{"formula": "gas-phase dissociative ionization e⁻ + GaH2(NMe3) → GaH2⁺ + NMe3 + 2 e⁻", "xc": "PBE0-D3(BJ)//ωB97X-D3(BJ)", "remark": "not checked against measurements", "reaction threshold energy from thermochemistry at 0 K [eV]": 7.95}
{"formula": "HF₂⁻ attack on Zn(OH)(H₂O)₂–OGa(OH)₂(H₂O) with Zn–O bond rupture in water (molecular model of indium, gallium, zinc or tin oxides such as IGZO or ITO)", "case": "3 further explicit waters, etchant at 1 mol/L, a path on which the metal first binds the new group", "xc": "r2SCAN-D4/SMD//B3LYP-D4", "remark": "this method missed its lab check; includes the metal's uptake of water; the metal may hold too few waters; forms with a further bridge, which can be much lower, were left out", "Gibbs energy change ΔG for forming the prereaction complex from the separated reactants at 25 °C [kJ/mol]": -26.2, "ΔG_TS1 relative to the sum of the isolated reactants (Zn–F bond making, T = 25 °C) [kJ/mol]": -14.2, "Gibbs free energy at 25 °C of intermediate Int1 (after the metal binds a new ligand other than water, before bond cleavage) referenced to the infinitely separated reactants [kJ/mol]": -27.6, "G(TS2) − ΣG(isolated reactants) for the Zn–F bond-forming step at 25 °C [kJ/mol]": -14.7, "second-intermediate free energy referenced to the free reactants (bond not yet broken, entering group other than water bonded to the metal, 25 °C) [kJ/mol]": -24.3, "G(TS3, Zn-O breaking) − ΣG(isolated reactants) at 25 °C [kJ/mol]": -15.3}
{"formula": "gas-phase dissociative electron attachment e⁻ + AuMe3 → AuMe2 + CH3⁻", "xc": "r2SCAN-D4//ωB97X-D3(BJ)", "remark": "not checked against measurements", "reaction threshold energy from thermochemistry at 0 K [eV]": 1.69}
{"formula": "gas-phase ion-pair formation e⁻ + TaCl5(PMe3) → TaCl4(PMe3)⁺ + Cl⁻ + e⁻", "xc": "B2GP-PLYP-D3(BJ)//ωB97X-D3(BJ)", "remark": "not checked against measurements", "reaction threshold energy from thermochemistry at 0 K [eV]": 6.63}
{"formula": "gaseous GeOBr2", "case": "name: dibromooxogermanium", "xc": "ωB97X-D3(BJ)", "mode 1 harmonic frequency (6 modes sorted low to high) [1/cm]": 106, "mode 2 harmonic frequency (6 modes sorted low to high) [1/cm]": 175, "mode 3 harmonic frequency (6 modes sorted low to high) [1/cm]": 196, "mode 4 harmonic frequency (6 modes sorted low to high) [1/cm]": 308, "mode 5 harmonic frequency (6 modes sorted low to high) [1/cm]": 359, "mode 6 harmonic frequency (6 modes sorted low to high) [1/cm]": 1019}
{"formula": "amorphous Ti36W54N10", "case": "melt-quenched", "xc": "DFT (PBEsol)", "remark": "its elements have begun to separate, so it may depend on the cell's size; a learned potential made the glass", "electronic DOS N(ε_F) per atom [states/(eV atom)]": 0.85}
{"formula": "gaseous IrCl2(OH)⁻", "case": "doublet, anion of: dichloro(hydroxo)iridium", "xc": "B2GP-PLYP-D3(BJ)//ωB97X-D3(BJ)", "electronic energy of the S = 3/2 state relative to the S = 1/2 state [eV]": 0.43}
{"formula": "Mg/Hf co-substituted wurtzite-type AlN with cation fractions x_Mg = 12.5% and x_Hf = 12.5% and the dopants segregated into completely filled [0001] columns", "case": "stress-free, Al36Mg6Hf6N48 cell", "xc": "r2SCAN meta-GGA", "remark": "not checked against measurements", "unit-cell dimension a [angstrom]": 3.210, "unit-cell edge c [angstrom]": 5.002}
{"formula": "otherwise H-terminated 4H-SiC(000-1) with bilayer steps", "case": "reaction Al(CH3)3(g) → Al(CH3)2* + CH3* (dissociative adsorption; Al(CH3)2 goes to the C atom and CH3 to the Si atom) at an atom of a step's edge and a top atom bonded to it (bare Si and bare C), 2.62 nm² cell", "xc": "RPBE//r2SCAN+rVV10", "remark": "not checked against measurements", "reactant adsorption energy (negative if bound) [eV]": -0.71, "overall reaction energy, from the separated reactants to the product [eV]": -2.02}
{"formula": "substitutional Hf at a site 4.5 Å below the Pd(111) surface", "xc": "r2SCAN+rVV10 on rescaled rev-vdW-DF2 geometries", "remark": "the same calculation in rev-vdW-DF2 missed its lab check on pure metals", "substitution energy E_sub (Hf on the Pd site, elemental solid reference states) [eV]": -4.36}
{"formula": "CH₃N(CH₃)CH₂CHN(CH₃)CH₃ on Al/Co-terminated CoAl(110)", "xc": "rev-vdW-DF2", "remark": "this method missed its lab check", "formation energy (gas-phase references: CH₄, NH₃, H₂) [eV]": 4.55}
{"formula": "Li single atom on pristine 1T-phase TiS₂ monolayer, free-standing", "xc": "HSE06+rVV10 on r2SCAN+rVV10 geometries", "remark": "not checked against measurements", "E_b for penetration through the sheet, from the landing site [eV]": 3.06}
{"formula": "gaseous SnCl2I2", "case": "name: dichlorodiiodotin", "xc": "B2GP-PLYP-D3(BJ)//ωB97X-D3(BJ)", "remark": "not checked against measurements", "vertical ionization energy [eV]": 9.98, "adiabatic ionisation potential (AIP) [eV]": 9.59, "EA_adiab [eV]": 2.71}
{"formula": "diamond cubic silicon", "sg": "Fd-3m", "case": "Fe–H defect pair (Feᵢ–Hᵢ), charge 0, spin 3/2, about Cs symmetry, nucleus: Si with 4 Si at 2.34 to 2.42 Å and 1 Fe at 2.49 Å, 2.49 Å from the atom with the most spin", "xc": "r2SCAN on HSE06 geometries", "Voronoi spin population of the atom [electrons]": 0.038}
{"formula": "hydrogenated amorphous silicon carbon nitride (SiCN:H) with 39 at.% H (model composition Si₃₆N₂₂C₂₈H₅₄)", "case": "reaction Si-N + NH3 → Si-NH2 + H-N of one molecule with one Si-N bond, at one 1.77 Å bond picked for a low transition state, with the attacked Si bonded to 2 N and 2 C, and the leaving N to 1 H and 2 Si at angles of 116° and 118° to the bond", "xc": "r2SCAN+rVV10", "remark": "the glass is a bond-switching model", "theoretical gamma-point energy gap of the simulation cell before exposure to the molecule [eV]": 3.94, "theoretical zone-center band gap of the supercell with the intact molecule next to the reaction site [eV]": 3.88, "theoretical Γ-point band gap of the cell at the transition state [eV]": 3.91, "theoretical E_g (supercell, Γ, product state) [eV]": 3.90}
{"formula": "amorphous HfO₂ with 6.7 OH per 100 Å² of surface", "case": "reaction Ru(chd)(CO)3 → Ru(chd)(CO)2* + CO (Ru(chd)(CO)3 = tricarbonyl(1,3-cyclohexadiene)ruthenium), 1.19 nm² cell", "xc": "HSE06-D3(BJ)//r2SCAN+rVV10", "remark": "r2SCAN+rVV10 missed its lab check on barriers; one patch of a glass that a learned potential made", "ΔE‡ (from the adsorbed state) [eV]": 1.64, "E_TS relative to the separated reactants [eV]": 0.38}
{"formula": "loss of one Cl atom from adsorbed SiClN(CH₃)₂ to the surface, forming SiN(CH₃)₂* and Cl*, on Si-terminated TaSi₂(10-12)", "xc": "harmonic transition-state theory on rev-vdW-DF2", "remark": "this method missed its lab check on barriers", "200 °C forward rate constant, log10(k/s⁻¹)": 6.4, "300 °C forward rate constant, log10(k/s⁻¹)": 7.6, "400 °C forward rate constant, log10(k/s⁻¹)": 8.5, "log10 k_b (s⁻¹ per site, unit coverages) at 300 °C": 5.3}
{"formula": "D0a Cu₃Al", "case": "with the a axis shorter than b", "xc": "HSE06 hybrid DFT", "remark": "not checked against measurements", "ρ₀λ product along a (constant mean free path approximation) [×10⁻¹⁶ Ω m²]": 6.73, "b-axis ρ₀λ figure of merit in the constant-mean-free-path approximation [×10⁻¹⁶ Ω m²]": 8.49, "ρ₀λ product along c (constant mean free path approximation) [×10⁻¹⁶ Ω m²]": 7.93, "directionally averaged resistivity–mean free path product, constant-λ approximation [×10⁻¹⁶ Ω m²]": 7.64}
{"formula": "free-standing β-Ga₂O₃ (010) slab (C2/m phase) with 7 cation layers", "case": "indexed on a 12.2 × 3.0 × 5.8 Å cell, bare", "xc": "r2SCAN+rVV10", "remark": "this method missed its lab check; it may have no barrier to the lower form; only metastable", "relative change in interlayer spacing from the bulk value for cation layers 1 and 2 (layer 1 at the face with the higher vacuum level) [%]": 1.4, "relative change in interlayer spacing from the bulk value for cation layers 2 and 3 (layer 1 at the face with the higher vacuum level) [%]": -2.6, "relative change in interlayer spacing from the bulk value for cation layers 3 and 4 (layer 1 at the face with the higher vacuum level) [%]": 4.0, "relative change in interlayer spacing from the bulk value for cation layers 4 and 5 (layer 1 at the face with the higher vacuum level) [%]": -5.0, "relative change in interlayer spacing from the bulk value for cation layers 5 and 6 (layer 1 at the face with the higher vacuum level) [%]": 10.7, "relative change in interlayer spacing from the bulk value for cation layers 6 and 7 (layer 1 at the face with the higher vacuum level) [%]": -25.4}
{"formula": "indium gallium oxide (amorphous, 2 In per 1 Ga)", "case": "O atom (bonded to 3 In and 1 Ga; 3.25 Å from the defect) at interstitial H (charge -1; as H on metal; nearest metals In at 1.8 Å, In at 2.2 Å, Ga at 2.3 Å, In at 2.6 Å and Ga at 3.5 Å)", "xc": "r2SCAN meta-GGA", "remark": "such values missed their lab check; a learned potential made the glass; usually not the lowest form at this charge", "¹⁷O QCC (C_Q) [MHz]": -2.19, "electric field gradient asymmetry parameter": 0.80}
{"formula": "isolated Mg atom on free-standing monolayer h-BN with a four-atom hole (one N and its 3 neighbours) passivated by one H on each of its 6 rim atoms", "case": "where it lands, in a periodic sheet of 74 atoms", "xc": "r2SCAN+rVV10", "E_HOMO vs. vacuum level on the side with the atom [eV]": -4.94, "lowest unoccupied level relative to vacuum on the atom side [eV]": -1.68}
{"formula": "rhombohedral indium gallium zinc oxide", "sg": "R3m", "case": "B incorporated on the Ga sublattice (B_Ga), ordered model, charge +2, B relaxed off the site", "xc": "HSE06 hybrid DFT", "interatomic distance between B and the closest of the oxygen atoms neighboring it or its unrelaxed position [angstrom]": 1.46, "stretching constant k(B–O) for the nearest O among atoms neighboring B or its starting site [eV/Å²]": 11.7, "boron–oxygen separation (2nd closest O atom neighbouring B or its initial position) [angstrom]": 1.50, "longitudinal force constant between B and the 2nd nearest of the O atoms neighboring it or its starting site [eV/Å²]": 10.7, "boron–oxygen separation for the 3rd to 4th closest O atoms in the combined coordination environment of B and its starting site [angstrom]": 1.52, "k_stretch(B–O) for the 3rd–4th closest O to B among those adjacent to it or to its initial site [eV/Å²]": 5.4}
{"formula": "bcc-Nb Σ25(430) STGB with tilt axis [001]", "xc": "RPBE", "remark": "the same calculation in r2SCAN missed its lab check; may depend on the cell's size", "grain boundary formation energy [J/m²]": 0.701}
{"formula": "zinc-blende SiGe", "sg": "F-43m", "case": "interstitial C, an ordered alloy, charge -1, Cs symmetry, local vibrational mode: the highest of 3", "xc": "r2SCAN meta-GGA", "harmonic wavenumber ν̃ [1/cm]": 1029, "harmonic frequency calculated in the 64-atom host supercell with one k-point [1/cm]": 1040, "harmonic LVM frequency (defect carbon as ¹³C instead of ¹²C) [1/cm]": 996}
{"formula": "non-crystalline In–Ga–Zn oxide with [In]:[Ga]:[Zn] = 10:1:1", "case": "In atom (bonded to 5 O at 2.05 to 2.33 Å), defect-free, quenched sample 2", "xc": "LAK on r2SCAN geometries", "remark": "such values missed their lab check, which had only other elements; a learned potential made the glass", "nuclear quadrupole interaction constant C_Q(¹¹⁵In) [MHz]": -157}
{"formula": "bare MgO(100)", "case": "etch step *OH + *OH → *O + H2O(g) (H2O forming from OH and a neighbouring OH; once the site has reacted with 2 HF), 1.41 nm² cell", "xc": "RPBE//r2SCAN+rVV10", "remark": "not checked against measurements; may include halogens' moves to other cations; other bonds change too; the initial surface may have a lower form", "reaction energy (to the separated products, at the best site found) [eV]": 0.16}
{"formula": "Y-doped 180° (010) domain wall (Y on the Zr site) in the polar orthorhombic Pca2_1 phase of ZrO₂", "case": "with the tetragonal pattern reversed and the polar layers in register, which is locally Pbca, charge -1, defect at (0, 0, 0) of the non-polar parent's cell, one defect per 54 Å² of wall, wall moving with oxygen crossing the cation plane", "xc": "HSE06 on r2SCAN+rVV10 geometries", "remark": "not checked against measurements; uncorrected for its images' field, which can attract the wall", "energy barrier for the DW to step through the point defect, easy direction of motion [eV]": 0.867, "migration barrier for the domain-wall step through the defect, harder direction [eV]": 0.884, "ΔE_barrier for the DW to pass the defect, overall, easier direction [eV]": 0.867, "largest overall uphill energy for the domain wall to get past the defect, harder of the two directions [eV]": 0.884}
{"formula": "clean (100)-oriented TiN surface", "case": "C atom (bonded to H and 2 C; one of 3 alike) of intact adsorbed (benzene)(1,3-cyclohexadiene)ruthenium, coverage 0.86 per nm²", "xc": "r2SCAN on r2SCAN+rVV10 geometries", "remark": "partly dissociated, with a bond stretched by over 18%", "Bader charge on C in the ground state [e]": -0.10, "Bader charge of C with the core hole (hole charge included) [e]": -1.26, "Bader electrons gained by the adsorbate upon core-hole creation (overestimates the charge transfer)": 0.96, "peak-to-peak variation of the initial-state carbon 1s shift among like atoms [eV]": 0.35}
{"formula": "the gas-phase reaction CH3CH(CH3)CH3 → CH3C(CH3)CH3 + H", "xc": "rev-vdW-DF2//PBE0-D3(BJ)", "remark": "not checked against measurements", "Δ_rH(298 K) [kJ/mol]": 391.9}
{"formula": "bare W(110)", "case": "C atom (in C2H5; bonded to 3 H and C, and to W of the surface) of reacted GaEt3 (split into C4H10Ga (on W) and C2H5 (on W)), coverage 0.88 per nm²", "xc": "PBEsol ΔSCF on r2SCAN+rVV10 geometries", "remark": "its lab check passed, but had no case like this; other products may be lower", "Fermi-referenced C 1s XPS binding energy calibrated to a single measured peak [eV]": 285.29}
{"formula": "the reaction Al(Me-amd)(CH3)2* → Al(Me-amd)(CH3)* + CH3* on Al/Ni-terminated NiAl(110)", "case": "Me-amd: N,N'-dimethylacetamidinate", "xc": "r2SCAN+rVV10//rev-vdW-DF2", "remark": "the same calculation in rev-vdW-DF2 missed its lab check", "forward activation barrier from the adsorbed reactant [eV]": 0.23, "E_TS − E(gas-phase reactant) [eV]": -1.32}
{"formula": "gallium zinc oxide (amorphous, 1 Ga per 1 Zn)", "case": "Ga atom (bonded to 4 O at 1.81 to 1.91 Å), defect-free, quenched sample 2", "xc": "r2SCAN meta-GGA", "remark": "such values missed their lab check; a learned potential made the glass", "NQCC C_Q for Ga-71 [MHz]": 16.4, "electric field gradient asymmetry parameter": 0.85}